When an O atom (neighbours Zn at 2.09 Å (which has 3 O), In at 2.10 Å (6 O), In at 2.25 Å (5 O), In at 2.33 Å (6 O); 2.57 Å from the defect) at an O vacancy (charge 0; the missing O was bonded to 1 In, 1 Ga and 2 Zn; nearest metals Zn at 1.5 Å, Ga at 2.0 Å, Zn at 2.3 Å, In at 2.9 Å and Ga at 3.3 Å) in InGaZnO4 in the amorphous phase is calculated with r2SCAN with half a core hole (remark: such values missed their lab check; a learned potential made the glass), the O K-edge XAS onset shift vs. the same atom in the defect-free structure is 0.02 eV and the ΔE_centroid (O K-edge XAS, relative to the same atom without the defect) is -0.31 eV.